Calculated properties

Q: What does RPA@r²SCAN give for ZrNbGaC (space group P-3m1) (P3m1 order with 0% unlike pairs)?
A: The energy relative to the P-6m2 order with 33% unlike pairs is 16.60 meV/atom.